Compound & Symmetry & Case & Theory & Volume [Å³/atom] \\
\hline
Al2PSb & No. 122 & -1.6% axial strain in the [100] direction & r2SCAN meta-GGA & 24.4 \\